Crystal	Symmetry	Method	Result
Zr4Ir4Fe3Co	P2/m	r2SCAN meta-GGA	average distance d_avg from Co to the 6 nearest atoms 2.530 Å; average distance d_avg from Fe to the 6 nearest atoms 2.518 Å
HfZr2Fe2Co7	C2	r2SCAN meta-GGA	average distance d_avg from Co to the 6 nearest atoms 2.429 Å; average distance d_avg from Fe to the 6 nearest atoms 2.402 Å
Hf4Mn2FeCo5	C2/m	GGA-PBEsol	average distance d_avg from Co to the 6 nearest atoms 2.426 Å; average distance d_avg from Fe to the 6 nearest atoms 2.413 Å
Cu2CoIrS4	Pm	r2SCAN meta-GGA	average distance d_avg from Co to the 6 nearest atoms 2.286 Å